## CuTa2W, (110) thin film, roughly 9 Å in thickness, outermost Cu sites occupied by Ag
HSE06 results
theoretical band gap: 0.00 eV

## tetragonal MgNa2Se4Sn (I-4), (100) face, 17.2 Å thick layer
MS1 results
ionization potential (IP): 6.09 eV

## trigonal Hf4S3Se3Te2 (P3m1), neutral vacant hafnium site (site 1 of 4), 36-atom simulation cell, with respect to the elemental phases
TM results
remark: doubtful: it includes the strain energy of another functional's geometry
formation enthalpy: 7.47 eV

## Cs2In2As2O (C2/m), (010) surface, 6.5 Å film
HSE06 results
theoretical band gap: 1.47 eV